Calculated properties

When a substitutional Zr impurity at the Nd site in β-RbNdMo₂O₈ (in the growth that favours it most) is calculated with r2SCAN with HSE06 band edges (remark: further charges may be stable), the defect formation energy at mid-gap is -0.24 eV.
When a substitutional Y impurity at the Ba site in BaLa₂ZnS₅ (space group I4/mcm, no. 140) (in the growth that favours it most) is calculated with r2SCAN with HSE06 band edges, the defect formation energy at mid-gap is 1.00 eV.
When the Sm self-interstitial in Sm₂O₂(CN₂) (space group P3̄m1, no. 164) is calculated with r2SCAN with HSE06 band edges (remark: further charges may be stable), the 0–0 transition energy for hole capture starting from charge state +2 is 2.72 eV, the reorganization energy for hole capture by the q = +2 defect is 1.36 eV, the mean phonon energy of the q → q + 1 hole-capture transition with q = +2 is 32 meV, the lower limit on the Huang–Rhys factor for hole capture by a center of charge +2 is 43.1, the classical barrier for nonradiative hole capture in charge state +2 is 0.34 eV and the Eem (radiative h⁺ capture, initial charge +2) is 1.36 eV.
When B on Ge's site next to S on Ge's site in diamond-cubic Ge (space group Fd-3m) is calculated with hybrid DFT (HSE06), the binding energy (energy released on pairing) for (B_Ge–S_Ge) (q = +1) formed from B_Ge (q = -1) + S_Ge (q = +2) is 0.32 eV and the binding energy (energy released on pairing) for (B_Ge–S_Ge) (q = 0) formed from B_Ge (q = -1) + S_Ge (q = +1) is 0.20 eV.
We ran r2SCAN with HSE06 band edges on a substitutional La impurity at the Sr site in SrTiO₃ (space group P4mm, no. 99) (in the growth that favours it most) (remark: By its imaginary polar vibration the perfect crystal would distort at 0 K, and these numbers are for the undistorted form) and found that its formation energy at the VBM for charge state +1 is -3.14 eV and its formation energy at the VBM for charge state 0 is 0.21 eV.
We ran PBE0 on a substitutional B impurity at the Be site paired with a substitutional B impurity at the Be site in bromellite (BeO) and found that its (2+/0) charge transition level above the VBM is 6.46 eV, its (0/-) charge transition level above the VBM is 7.89 eV and its (-/2-) charge transition level above the VBM is 8.18 eV.
We ran r2SCAN with HSE06 band edges on a substitutional N impurity at the O site in RbLaW₂O₈ (space group C2/m, no. 12) (site 4i at 0.49 0 0.65) (remark: further charges may be stable) and found that its E_ZPL (electron capture, initial charge 0) is 3.00 eV, its dFC (electron capture, initial charge state 0) is 1.12 eV, its average phonon energy for electron capture in charge state 0 is 59 meV, its HR factor S, lower limit (e⁻ capture, charge state 0) is 19.0, its classical barrier for electron capture by multiphonon emission at a center of charge 0 is 0.80 eV and its emission maximum assuming radiative electron capture by a center of charge 0 is 1.88 eV.
When the (010) surface of Ga7AlO12 (space group P-1) (ending in O over Ga, O, Ga, 2 O, Ga, O, Ga, O, O and Al, from the bulk band edges) is calculated with DFT (r2SCAN), the EA is 4.61 eV.
We ran DFT (r2SCAN) on a dilute solid solution of hafnium in Zr₃V₃C (space group Fd3̄m, no. 227) (remark: it replaces Zr; with a chemical potential of 0.0 eV for the replaced atom) and found that its solution energy relative to the elemental solute is -0.07 eV.
When the Nb self-interstitial in GaNbO₄ (space group C2/m, no. 12) is calculated with hybrid DFT (HSE06), the (5+/4+) charge transition level above the VBM is 2.34 eV, the (5+/4+) charge transition level below the CBM is 2.78 eV, the (4+/3+) charge transition level above the VBM is 2.71 eV, the (4+/3+) charge transition level below the CBM is 2.41 eV, the (3+/2+) charge transition level above the VBM is 3.72 eV and the (3+/2+) charge transition level below the CBM is 1.40 eV.
When a substitutional N impurity at the S site in BaGeSiS₄ (space group P2₁/m, no. 11) (site 4f at 0.29 0.5 0.59) is calculated with r2SCAN+rVV10 with HSE06 band edges, the (0/-) charge transition level above the VBM is 1.16 eV and the (0/-) charge transition level below the CBM is 2.24 eV.
We ran r2SCAN with HSE06 band edges on interstitial Sr in SrV2O6 (space group C2/m) (remark: further charges may be stable; The perfect crystal gains by a distortion that a defect or a carrier set off in another calculation, so it is probably unstable at 0 K, and these numbers are for the undistorted form) and found that its number of singly occupied orbitals in the +2 charge state is 0.00 and its number of singly occupied orbitals in the +1 charge state is 1.